Relaxed structures from a DFT study of Si substituting for Co at the coincidence interface of B20 CoSi(001) with Ti-terminated TiN(111)

They can include metastable forms and reference structures, such as a clean host or a free molecule. Learned potentials proposed many of the starting structures, and made any amorphous part.

A slab (Co71N45Si73Ti60, net moment 8.7 μB), relaxed in r2SCAN with the first 54 atoms held:
249
Lattice="8.7644 0 0 -4.3822 13.1466 0 0 0 34.04" pbc="T T F"
N 2.917 3.534 12.516
N 0.014 3.611 12.501
N -1.472 6.168 12.519
N 1.44 6.208 12.533
N 4.38 0.949 12.618
N 1.45 0.997 12.553
N 7.294 0.954 12.572
N 5.823 3.569 12.569
N 4.365 6.162 12.551
N -0.006 8.824 12.609
N 2.901 8.774 12.597
N 5.819 8.817 12.614
N -1.475 11.44 12.634
N 4.403 11.509 12.608
N 1.457 11.472 12.668
Ti 7.329 2.768 13.596
Ti 2.895 5.268 13.582
Ti 2.973 10.552 13.641
Ti 0.004 0.122 13.714
Ti 2.877 0.099 13.688
Ti -0.015 5.352 13.735
Ti -1.472 7.897 13.672
Ti 5.854 0.094 13.85
Ti 4.371 2.693 13.777
Ti 1.453 2.789 13.754
Ti 5.835 5.296 13.75
Ti 1.444 7.903 13.841
Ti 4.337 7.865 13.765
Ti -2.953 10.542 13.784
Ti -0.01 10.596 13.877
Si 2.731 1.835 15.731
Co -0.924 4.048 15.664
Co 3.558 4.154 15.66
Si 2.69 6.474 15.738
Si 6.923 1.785 15.807
Si -1.687 6.347 15.753
Co -0.784 8.612 15.798
Co 3.519 8.699 15.791
Co -0.718 12.825 15.825
Co 3.406 12.785 15.813
Si -1.666 10.73 15.935
Si 2.469 10.727 15.968
Si 1.313 4.169 16.13
Si -3.056 12.839 16.119
Si 5.69 4.057 16.34
Si 5.723 8.518 16.328
Co 0.435 1.923 16.429
Co 0.453 6.366 16.543
Co 4.849 6.366 16.525
Si 1.326 8.508 16.544
Co 4.838 10.729 16.612
Si 1.307 12.811 16.645
Co 4.795 1.92 16.656
Co 0.402 10.696 16.824
Si -1.476 6.33 4.63
Ti -0.016 0.086 6.523
Ti 2.912 0.08 6.525
Ti 5.841 0.087 6.526
Ti 1.451 2.719 6.509
Ti 4.374 2.718 6.511
Ti 7.296 2.725 6.507
Ti -0.027 5.374 6.477
Ti 2.911 5.351 6.508
Ti 5.851 5.375 6.482
Ti -1.47 7.974 6.516
Ti 1.435 7.984 6.503
Ti 4.388 7.983 6.503
Ti -2.925 10.608 6.537
Ti -0.015 10.608 6.539
Ti 2.913 10.594 6.536
N -0.012 1.835 7.634
N 2.916 1.831 7.637
N 5.836 1.834 7.637
N -1.472 4.466 7.623
N 1.463 4.46 7.623
N 4.363 4.461 7.624
N 2.913 7.109 7.624
N -0.008 7.106 7.651
N 5.831 7.106 7.653
N -1.47 9.749 7.67
N 1.45 9.725 7.658
N 4.372 9.723 7.655
N 2.91 12.344 7.653
N -2.931 12.351 7.656
N -0.006 12.352 7.659
Ti -0.007 3.583 8.838
Ti 2.917 3.579 8.838
Ti 5.827 3.576 8.84
Ti -1.471 6.21 8.845
Ti 1.456 6.207 8.832
Ti 4.367 6.203 8.839
Ti 4.375 0.945 8.863
Ti 7.294 0.948 8.854
Ti 1.452 0.952 8.854
Ti 2.91 8.84 8.864
Ti -2.929 8.857 8.881
Ti -0.012 8.855 8.88
Ti -1.464 11.477 8.885
Ti 1.451 11.472 8.883
Ti 4.372 11.473 8.875
N -0.01 0.073 10.123
N 2.921 0.067 10.126
N 5.829 0.068 10.135
N 1.456 2.703 10.094
N 4.379 2.697 10.098
N 7.291 2.708 10.091
N -0.007 5.345 10.093
N 2.914 5.334 10.085
N 5.827 5.336 10.093
N -1.475 7.969 10.123
N 1.446 7.969 10.12
N 4.373 7.964 10.114
N -2.93 10.591 10.14
N 2.909 10.588 10.138
N -0.008 10.591 10.152
Ti 0.004 1.828 11.338
Ti 1.438 4.447 11.307
Ti 4.392 4.443 11.347
Ti -1.482 4.472 11.339
Ti 2.917 1.825 11.355
Ti 5.829 1.813 11.356
Ti -0.005 7.091 11.36
Ti 2.906 7.096 11.359
Ti 5.819 7.078 11.366
Ti -1.464 9.724 11.419
Ti 1.438 9.721 11.42
Ti 4.371 9.713 11.394
Ti -2.937 12.325 11.365
Ti 0.008 12.325 11.438
Ti 2.908 12.355 11.402
Co 2.56 0.958 17.848
Co -1.782 5.374 17.845
Co 2.593 5.376 17.805
Co 7.02 0.998 17.944
Si -0.875 3.224 17.88
Si 3.456 3.245 17.884
Si -0.892 7.61 17.943
Si 3.506 7.626 17.929
Co -1.811 9.731 17.966
Co 2.615 9.76 18.011
Si -0.923 12.005 18.04
Si 3.508 11.985 18.011
Si 0.466 1.04 18.704
Si 0.474 5.404 18.677
Si 4.842 5.406 18.678
Si 4.836 1.048 18.779
Co 1.345 3.162 18.76
Co 5.74 3.177 18.788
Co 1.357 7.539 18.813
Co 5.729 7.533 18.802
Si 4.841 9.791 18.774
Si 0.468 9.778 18.858
Co -3.041 11.929 18.857
Co 1.355 11.947 18.902
Co -0.842 4.103 20.047
Co 3.52 4.103 20.04
Si 2.644 1.869 20.123
Si 7.048 1.877 20.141
Si -1.724 6.22 20.121
Si 2.661 6.223 20.117
Co -0.864 8.449 20.11
Co 3.534 8.456 20.108
Co -0.87 12.882 20.123
Co 3.545 12.88 20.122
Si -1.734 10.61 20.185
Si 2.668 10.621 20.196
Si 1.291 4.053 20.927
Si 5.669 4.054 20.928
Co 0.423 1.92 21.002
Co 4.792 1.92 21
Co 0.418 6.275 20.994
Co 4.795 6.272 20.989
Si 1.293 8.406 20.977
Si 5.67 8.409 20.966
Co 0.41 10.662 21.047
Co 4.8 10.663 21.033
Si -3.099 12.819 20.981
Si 1.281 12.824 20.994
Co 2.606 0.998 22.286
Co 6.991 1.001 22.287
Si -0.899 3.236 22.327
Si 3.479 3.238 22.322
Co -1.773 5.361 22.276
Co 2.602 5.367 22.282
Si -0.906 7.591 22.343
Si 3.478 7.591 22.346
Co -1.781 9.735 22.305
Co 2.605 9.736 22.305
Si -0.91 11.991 22.354
Si 3.481 11.993 22.351
Si 0.468 1.039 23.142
Si 4.848 1.047 23.145
Si 0.467 5.417 23.146
Si 4.848 5.415 23.139
Co 1.34 3.183 23.19
Co 5.719 3.188 23.199
Co 5.714 7.548 23.212
Co 1.329 7.552 23.221
Si 0.47 9.788 23.17
Si 4.849 9.786 23.163
Co -3.049 11.939 23.217
Co 1.336 11.947 23.211
Si 2.655 1.865 24.543
Si 7.038 1.873 24.542
Co -0.833 4.11 24.487
Co 3.543 4.111 24.474
Si -1.738 6.227 24.546
Co -0.859 8.475 24.494
Co 3.53 8.48 24.493
Co -0.839 12.875 24.48
Co 3.545 12.871 24.481
Si 2.639 6.25 24.577
Si -1.739 10.621 24.561
Si 2.651 10.629 24.553
Si 1.306 4.028 25.335
Co 0.412 1.875 25.357
Co 4.788 1.898 25.366
Si 5.675 4.045 25.368
Co 0.4 6.3 25.427
Co 4.79 6.252 25.391
Si 1.261 8.414 25.405
Si 5.646 8.418 25.379
Co 4.785 10.637 25.384
Co 0.397 10.674 25.362
Si -3.093 12.796 25.364
Si 1.288 12.82 25.352
Co 2.655 0.947 26.643
Co 7.036 0.958 26.642
Co 2.594 9.697 26.648
Co 2.626 5.346 26.671
Co -1.731 5.35 26.691
Co -1.723 9.708 26.69
Si -0.942 7.573 26.787
Si -0.871 3.15 26.897
Si 3.53 3.182 26.936
Si 3.431 7.56 26.886
Si -0.847 11.972 26.943
Si 3.532 11.957 26.912
Co 1.34 3.09 27.434
Si 0.507 0.94 27.516
Si 4.888 0.976 27.527
Co 5.713 3.134 27.491
Si 0.474 5.183 27.458
Co 5.649 7.514 27.511
Si 0.497 9.845 27.536
Co -3.052 11.886 27.488
Co 1.357 11.946 27.482
Si 4.857 5.321 27.554
Si 4.846 9.723 27.553
